PPrS [Pnma, orthorhombic] (at 300 K) was studied in r2SCAN, where its median speed (heat carriers along the worst direction) equals 1.9 km/s and its median lifetime (heat carriers along the worst direction) equals 21 ps.